| Compound | Symmetry | Functional | Result |
|---|---|---|---|
| Li3Co3CrO8 | C2/m | r2SCAN+U | hole effective mass along the a axis 3.3 m_e; hole effective mass along b 4.8 m_e; out-of-plane hole effective mass (⊥ ab) 8.6 m_e |
| hexagonal Zr<sub>5</sub>Ge<sub>3</sub>P | P6<sub>3</sub>/mcm | r²SCAN | V/N 18.8 Å3/atom |
| CaGe3Cl8 | Cm | HSE | calculated smallest valence-to-conduction band separation at the same k-point 3.03 eV; calculated energy gap including spin-orbit interaction 2.97 eV |
| orthorhombic ScRhIrGa | Pmmm | r²SCAN | V<sub>zz</sub> at the Ga nucleus 2.53 ×10²¹ V/m²; EFG asymmetry (Ga) 0.72; absolute value of eQV_zz/h at the gallium nucleus 10.5 MHz; max. NQR freq. (Ga) 5.67 MHz |
| Ag10In3 | P63/m | r²SCAN | average Bader charge of Ag -0.13 e; average Bader charge of In 0.43 e |
| trigonal PuMg<sub>2</sub>Bi<sub>2</sub> | P-3m1 | HSE | calculated bandgap energy 0.00 eV |
| La3IrGa3Si2 | P-62m | r²SCAN | volume-normalized absorption cross section of a small nanosphere in water (400–700 nm) 10 μm²/μm³; volume-normalized absorption cross section of a small nanosphere in water (700–1350 nm) 3.1 μm²/μm³ |
| monoclinic LiAlSeS | Cc | r²SCAN | hull distance 5 meV per atom; cohesive energy per atom 4.03 eV atom⁻¹; density ρ 2.81 g/cm^3 |
| trigonal FrGa(SO<sub>4</sub>)<sub>2</sub> | P-3 | r2SCAN + spin-orbit coupling | valence-band spin splitting 0.00 meV; spin-splitting parameter α of the valence band 0.00 eV Å; magnitude of the conduction-band spin splitting 0.00 meV; conduction-band spin-splitting coefficient α 0.00 eV Å |
| trigonal InGaThBr<sub>6</sub> | P-31c | r2SCAN+rVV10 shifted to the HSE06 gap | direct absorption edge (α = 1 μm⁻¹) 3.91 eV; calculated absorption onset relative to the band gap 0.43 eV; direct absorption edge (α = 10 μm⁻¹) 4.24 eV; direct-transition absorption coefficient α(589 nm) 0.00 per μm; limiting efficiency of a 0.5-micrometre-thick solar cell based on the direct absorption spectrum 0.2 % |
| orthorhombic Na<sub>3</sub>RaAs<sub>2</sub> | Immm | r2SCAN+rVV10 | per-atom electron population of the occupied As(4s) states 1.8; occupied As 4s band center relative to the valence band maximum -9.21 eV; per-atom electron population of the occupied As(4p) states 4.6; occupied As 4p band center relative to the valence band maximum -1.23 eV |
| ZnO | I4/m | r2SCAN + spin-orbit coupling | valence-band spin splitting 0.00 meV; spin-splitting parameter α of the valence band 0.00 eV Å; magnitude of the conduction-band spin splitting 0.00 meV; conduction-band spin-splitting coefficient α 0.00 eV Å |